* Mg2SiS4 (Fd-3m, no. 227): r²SCAN lowest optical phonon at the zone centre (negative if imaginary) 112.6 cm⁻¹, mean electronic relative permittivity 5.287, long-wavelength refractive index (mean over directions) 2.299, birefringence (extraordinary less ordinary index) 0.000
* AgZnGe (F-43m): vdW-DF3-opt1 lowest optical phonon at the zone centre (negative if imaginary) 118.3 cm⁻¹
* SnClBr3 (Cc, no. 9), in the unit cell of PtClBr3: r²SCAN+D3(BJ) lowest optical phonon at the zone centre (negative if imaginary) 53.30 cm⁻¹
* CaAuH3 (R3m): SG4 lowest optical phonon at the zone centre (negative if imaginary) -171.2 cm⁻¹
* In4SbPBi2 (I-4, no. 82), +2% equibiaxial strain in (001): GGA-PBEsol lowest optical phonon at the zone centre (negative if imaginary) 30.00 cm⁻¹
* Mg2Zn2S3Te (P3m1, no. 156): GGA-PBEsol lowest optical phonon at the zone centre (negative if imaginary) 35.19 cm⁻¹
* Au5Al3 intermetallic (Cmmm, no. 65): GGA-PBEsol lowest optical phonon at the zone centre (negative if imaginary) -38.94 cm⁻¹
* strontium bismuth oxide (Sr2Bi2O7) (Imma, no. 74), -1% equibiaxial strain in (010): HSE lowest optical phonon at the zone centre (negative if imaginary) 55.35 cm⁻¹
* Al3P2As (P3m1, no. 156): GGA-PBEsol lowest optical phonon at the zone centre (negative if imaginary) 75.11 cm⁻¹, mean electronic relative permittivity 8.729, long-wavelength refractive index (mean over directions) 2.954, birefringence (extraordinary less ordinary index) -0.001
* sphalerite-type CdSe, -1.5% uniaxial strain parallel to [110]: SevenNet-l3i5 (machine-learned potential) lowest optical phonon at the zone centre (negative if imaginary) 162.0 cm⁻¹
* zinc hafnium oxide (ZnHfO3) (R3c, no. 161), +0.75% uniaxial strain parallel to [1-100]: GGA-PBEsol lowest optical phonon at the zone centre (negative if imaginary) 77.37 cm⁻¹, mean electronic relative permittivity 4.837, long-wavelength refractive index (mean over directions) 2.199
* Ru2CuAl3 (Cmmm), at 5 GPa: r²SCAN lowest optical phonon at the zone centre (negative if imaginary) 146.6 cm⁻¹
* Mg3N2 (P63/mmc): r²SCAN lowest optical phonon at the zone centre (negative if imaginary) 144.1 cm⁻¹, mean lattice thermal conductivity at 300 K 11.64 W/(m K), lattice thermal conductivity across the c axis at 300 K 10.17 W/(m K), lattice thermal conductivity along the c axis at 300 K 14.58 W/(m K), mean lattice thermal conductivity at 300 K with a single isotope of each element 11.88 W/(m K)
* TaIrRhZn intermetallic (I-4m2, no. 119), +1.5% [001] uniaxial strain, lateral dimensions fixed: HSE lowest optical phonon at the zone centre (negative if imaginary) 126.3 cm⁻¹
* Ag3PS4 (Pmn21, no. 31), +1% equibiaxial strain in (001): HSE lowest optical phonon at the zone centre (negative if imaginary) 28.54 cm⁻¹
* thallium bismuth selenide (Tl3BiSe4) (I4/mmm, no. 139): DFT-LDA lowest optical phonon at the zone centre (negative if imaginary) 33.01 cm⁻¹
* strontium cobalt gold phosphide (Sr2CoAuP2) (P-6m2, no. 187): PET-OMat-S (machine-learned potential) lowest optical phonon at the zone centre (negative if imaginary) 67.78 cm⁻¹
* LaCuAl2Ga intermetallic (I4mm, no. 107), -3% equibiaxial strain in (001): r²SCAN lowest optical phonon at the zone centre (negative if imaginary) 111.7 cm⁻¹
* cubic Si3N4, (111) biaxial strain, ε_∥ = +3%, ε_⊥ = 0: HSE lowest optical phonon at the zone centre (negative if imaginary) 300.2 cm⁻¹
* ZrVI6 (P-31m): PET-OMat-S+D3(BJ) (machine-learned potential) (remark: not the ground state) lowest optical phonon at the zone centre (negative if imaginary) 53.61 cm⁻¹
* NaLa2TaO6 (P21/c), -2.4% biaxial strain in the (010) plane: r²SCAN lowest optical phonon at the zone centre (negative if imaginary) 66.49 cm⁻¹, mean electronic relative permittivity 4.231, long-wavelength refractive index (mean over directions) 2.057
* W2IrNi intermetallic (Pmm2, no. 25): r²SCAN lowest optical phonon at the zone centre (negative if imaginary) 90.62 cm⁻¹
* In2Ga2AsSb3 (Pmm2, no. 25), (100) biaxial strain, ε_∥ = +2%, ε_⊥ = 0: GGA-PBEsol lowest optical phonon at the zone centre (negative if imaginary) 39.49 cm⁻¹
* MgNiAgIn (F-43m): MACE-MPA-0 (machine-learned potential) lowest optical phonon at the zone centre (negative if imaginary) 92.27 cm⁻¹